1. BaAu2VSe4 (001) (space group #23), 8.3 Å film: BEEF-vdW (remark: doubtful: it includes the strain energy of another functional's geometry) surface energy σ 0.24 J/m2
2. MgZn3O4 (001) (space group #12), 11.1 Å film: DFT-r2SCAN ionization potential 6.04 eV
3. IrPdSi2 (010) (space group #11), 10.5 Å film: DFT-HSE06 (remark: doubtful: it includes the strain energy of another functional's geometry) surface energy σ 1.98 J/m2
4. HfTaPd6 (space group #194), neutral Ta vacancy defect (v(Ta)), 48-atom cell: DFT-r2SCAN average outward breathing displacement of the defect's nearest neighbours 0.027 angstrom, maximum host-atom displacement 0.037 angstrom
5. HfZrNb2N4 (11-20) (space group #156), 6.1 Å film: r2SCAN+D3(BJ)-ATM electron work function 3.87 eV
6. Sc5Fe (space group #2): DFT-HSE06 calculated electronic band gap 0.00 eV
7. Sr3Sn2O7 (space group #63): r2SCAN+D3(BJ) formation enthalpy -2.64 eV/atom
8. Ti4MoWP4 (space group #83): DFT-PBEsol average DOS within approximately ±0.4 eV of the Fermi level 0.595 states/eV per atom, G_Hill 111.8 GPa, Young's modulus (Voigt–Reuss–Hill average) 281.6 GPa, highest Γ-point phonon frequency of the simulation cell 402.9 cm⁻¹, ΔH_mix relative to Ti2WP2 (P4/mbm) and Ti2MoP2 (P4/mbm) -0.894 meV atom⁻¹, Poisson's ratio (Voigt–Reuss–Hill average) 0.260
9. Hf3Zr2S4Se6, substitutional Bi impurity at the Hf site (Bi(Hf)) (next to 6 Se) in a sheet, 1 in 6: DFT-PBEsol energy of substitution 3.97 eV
10. Ca2CdAsBi (110) (space group #36), 8.6 Å film: DFT-PBEsol ionization potential 3.15 eV
11. TaFe4Zn (space group #216), substitutional Zr impurity at the Ta site (Zr(Ta)), 1 in 4: GAM energy of substitution -0.40 eV
12. V4Mo5 (110) (space group #139), 12.9 Å film: PET-MAD-S 1.6 (machine-learned potential) surface energy σ 2.83 J/m2
13. inverse spinel NiCo2O4 (space group #74), substitutional Mn impurity at the Co site (Mn(Co)) (6-fold site), 1 in 8: DFT-HSE06 (remark: doubtful: the run may have ended in a false, metastable or unconverged electronic or spin state) energy of substitution -1.26 eV
14. Ba2Ag2Sn, (010) film, about 13 Å thick (on the ordered crystal's own axes), with Zn for the outermost Ag: DFT-PBEsol electron work function 2.66 eV
15. Mg2CdZnTe4 (space group #38), substitutional In impurity at the Cd site (In(Cd)), 1 in 4: DFT-r2SCAN energy of substitution 1.13 eV
16. Ba2Au4In3Sb (space group #21), substitutional Ga impurity at the In site (Ga(In)) (5-fold site), 1 in 9: DFT-r2SCAN average DOS within approximately ±0.4 eV of the Fermi level 0.491 states/eV per atom